First-principles data

compound, symmetry, case, functional, formation energy [eV]
cubic Ba6ZrS8, Fm-3m, "Va_S^{×} defect (5-fold site), 30-site supercell, all Δμ = 0 relative to the elemental phases", r2SCAN, 4.9